Calculated properties

Formula  Space group  Functional  Remark  Formation energy [eV per atom]
Zn3Ge3P3SbAs2  Cm  vdW-DF-cx  doubtful: it includes the strain energy of another functional's geometry  -0.09
Zr4InGeN2  P-6m2  PET-OMat-S (machine-learned potential)  -  -1.18
InSbSe2  P4/mmm  MS-B86bl  doubtful  -0.16
Zn2CsRbAs2  P-3m1  optB88-vdW  doubtful: it includes the strain energy of another functional's geometry  -0.52
CdMgRb2As2  P-4m2  MS2  doubtful: it includes the strain energy of another functional's geometry  -0.57
Cd3Mg3Se5Te  P3m1  optB88-vdW  doubtful: it includes the strain energy of another functional's geometry  -0.90
Ga5PdSc  P4/mmm  PET-OMat-S (machine-learned potential)  -  -0.47
Bi3SbTe4S2  Pm  HSE06+D3(BJ)  -  -0.31